r2SCAN+U (on a learned potential's structures, which DFT didn't relax again where its forces were small, with any size correction from that potential's own relaxations) run on NaLaCo2O5 in P21/m, ion: Na, by: vacancy, directions: 1 finished: Em(V_Na) along the lowest-barrier path = 0.76 eV